monoclinic Na₂CuNiF₆ [P2₁/c, monoclinic], element: Na by r2SCAN meta-GGA -> mean binding energy of the Na 5.14 eV, mean voltage for removing all the Na 5.14 V, swelling with the Na, against the emptied crystal 27.4 %, energy above rivals with all the Na removed 18 meV per atom, specific energy as a cathode for Na 976 Wh/kg
monoclinic NaCu(SO₄)F [C2/c, monoclinic], element: Na by r2SCAN meta-GGA -> mean binding energy of the Na 4.96 eV, mean voltage for removing all the Na 4.96 V, swelling with the Na, against the emptied crystal 15.8 %, energy above rivals with all the Na removed 61 meV per atom, specific energy as a cathode for Na 659 Wh/kg